Simulation summary

m-HfO2, defect pair of Hf-site Sc and an interstitial Li atom, lowest-energy structure taken separately for each charge | r2SCAN (remark: not checked against measurements) | lowest principal value of the elastic dipole (positive if it expands the crystal) (charge 0): -2.3 eV | middle principal value of the elastic dipole (positive if it expands the crystal) (charge 0): 0.5 eV | highest principal value of the elastic dipole (positive if it expands the crystal) (charge 0): 7.5 eV
GaN, defect pair of N-site O and Ga-site Sc, lowest-energy structure taken separately for each charge | DD-r2SCAN (remark: not checked against measurements) | lowest principal value of the elastic dipole (positive if it expands the crystal) (charge +1, Fermi level at the valence band top): 2.7 eV | middle principal value of the elastic dipole (positive if it expands the crystal) (charge +1, Fermi level at the valence band top): 8.9 eV | highest principal value of the elastic dipole (positive if it expands the crystal) (charge +1, Fermi level at the valence band top): 10.8 eV
4H-SiC, defect pair of C-site F and Si-site Ga, lowest-energy structure taken separately for each charge | HSE06 (remark: not checked against measurements) | lowest principal value of the elastic dipole (positive if it expands the crystal) (charge 0): -1.2 eV | middle principal value of the elastic dipole (positive if it expands the crystal) (charge 0): 10.2 eV | highest principal value of the elastic dipole (positive if it expands the crystal) (charge 0): 26.7 eV
alpha-quartz SiO2 (space group P3221), defect pair of Si-site Al and Si-site C, lowest-energy structure taken separately for each charge | DD-r2SCAN (remark: the supercell may bias an open shell's anisotropy; not checked against measurements) | lowest principal value of the elastic dipole (positive if it expands the crystal) (charge 0): -5.5 eV | middle principal value of the elastic dipole (positive if it expands the crystal) (charge 0): -2.3 eV | highest principal value of the elastic dipole (positive if it expands the crystal) (charge 0): 7.9 eV
diamond cubic Si (space group Fd-3m), C on Si's site next to Zn on Si's site, in its lowest form at each charge | DD-r2SCAN | lowest principal value of the elastic dipole (positive if it expands the crystal) (charge -2, Fermi level at the valence band top): -14.7 eV | middle principal value of the elastic dipole (positive if it expands the crystal) (charge -2, Fermi level at the valence band top): -14.7 eV | highest principal value of the elastic dipole (positive if it expands the crystal) (charge -2, Fermi level at the valence band top): -12.6 eV
wurtzite AlN (space group P63mc), S on N's site next to S on N's site, in its lowest form at each charge | r2SCAN (remark: the pair may not be bound; not checked against measurements) | lowest principal value of the elastic dipole (positive if it expands the crystal) (charge +1, Fermi level at the valence band top): 31.1 eV | middle principal value of the elastic dipole (positive if it expands the crystal) (charge +1, Fermi level at the valence band top): 31.1 eV | highest principal value of the elastic dipole (positive if it expands the crystal) (charge +1, Fermi level at the valence band top): 42.6 eV
α-Al2O3 (space group R-3c), Mg on Al's site next to N on O's site, in its lowest form at each charge | HSE06 (remark: the supercell may bias an open shell's anisotropy; not checked against measurements) | lowest principal value of the elastic dipole (positive if it expands the crystal) (charge 0): 8.5 eV | middle principal value of the elastic dipole (positive if it expands the crystal) (charge 0): 10.0 eV | highest principal value of the elastic dipole (positive if it expands the crystal) (charge 0): 16.7 eV